Simulation summary

compound; symmetry; case; method; energy of formation [eV/atom]
GeSiS4; #82; -; r2SCAN; -0.57
Ca2BiMnO6; #14; -; r2SCAN; -2.27
KTbZnO3; #63; -; r2SCAN; -2.45
Ba2MgMoO6; Fm-3m; -; r2SCAN+rVV10; -2.96
Ba8ZrTi7O24; #107; -; r2SCANh; -3.45
HoNiCu4; #187; -; PBEsol; -0.24
Tl2PdSe2; #55; -; r2SCAN+rVV10; -0.43
Ag2GeTe2Se; #44; -; r2SCAN+rVV10; -0.07
In3GaP4; P-43m; -; r2SCAN; -0.39
RbNbB2O6; #31; -; r2SCAN+rVV10; -2.73
Na3B3As2O9; #14; -; r2SCANh; -1.98
LaMoO4; P21/c; no spin; HSE06; -2.65